Simulation summary

amorphous InGaZnO4 (a-InGaZnO4), O atom (bonded to 2 In and 1 Ga; 3.03 Å from the defect) at interstitial H (charge +1; as a hydroxyl; nearest metals Zn at 2.3 Å, In at 2.5 Å, In at 2.6 Å, Ga at 2.8 Å and Zn at 3.0 Å) | r2SCAN meta-GGA (remark: not checked against measurements; a learned potential made the glass; without the cell's charged background, about 0.2 eV higher per unit of positive charge; with the core hole its sign may differ) | O 1s binding energy shift without final-state effects, relative to the O average in the defect-free film: -0.23 eV | initial-state oxygen 1s core-electron binding energy minus that of the same atom without the defect: 0.00 eV
gas-phase dissociation RhCp(chd)⁻ (rearranged) → Rh(chd) + Cp⁻, chd: 1,3-cyclohexadiene | ωB97M-V//ωB97X-D3(BJ) (remark: not checked against measurements; the ion is at best metastable) | fragmentation energy at 0 K: 2.39 eV
CH2CH adsorbed on Ru(0001) | optB88-vdW//rev-vdW-DF2 (remark: the same calculation in rev-vdW-DF2 missed its lab check) | formation energy relative to CH4(g) and H2(g): 1.32 eV
Re2SbO6 [C2/c], r2SCAN structure, axes b < c < a | LAK + Boltzmann transport with a constant mean free path (remark: the same calculation in r2SCAN missed its lab check; so anisotropic that a polycrystal's value can lie far from the mean; numerically unsure, as it hardly conducts in one direction) | 295 K ordinary Hall coeff. (low field, avg. over directions, − for electrons, + for holes): -6.70 ×10⁻¹⁰ m³/C
NH2/H-terminated Si(100)-(2×1) (one of each per dimer, all NH2 on the same side of the dimer row), reaction NH2* + aniline → NHPh* + NH3, supercell area of 1.18 nm² | ωB97M-V//r2SCAN+rVV10 (remark: r2SCAN+rVV10 missed its lab check on barriers) | reaction barrier from the adsorbed state: 1.64 eV | TS energy relative to separated reactants: 0.96 eV
deposition of solid Mo from gaseous MoO2Br2 and HCOOH by MoO2Br2 + 3 HCOOH → Mo + 3 CO2 + 2 HBr + 2 H2O, with all other species gaseous | ωB97M-V with measured sublimation enthalpies (remark: this method missed its lab check) | heat of reaction at 298 K (ΔH): -1.36 eV
bimolecular gas-phase addition step NH3 + WO2Cl2 → W(NH2O)(OH)Cl2 | ωB97X-D3(BJ) | partial charge on the product's tungsten atom (Hirshfeld scheme): 0.53 e | partial charge on the product's nitrogen atom (Hirshfeld scheme): -0.08 e
tetragonal Ag5RbSe3 [P4/nbm, no. 125], DFT-r2SCAN optimised crystal structure | LAK (remark: its Fermi surface is small, so slight doping could change this greatly) | areal ballistic conductance for transport normal to the (001) plane: 0.00385 ×10¹⁵ S/m² | areal ballistic conductance for transport normal to the (100) plane: 0.00526 ×10¹⁵ S/m² | areal ballistic conductance for transport normal to the (110) plane: 0.00512 ×10¹⁵ S/m² | areal ballistic conductance for transport normal to the (101) plane: 0.00505 ×10¹⁵ S/m² | areal ballistic conductance for transport normal to the (111) plane: 0.00501 ×10¹⁵ S/m²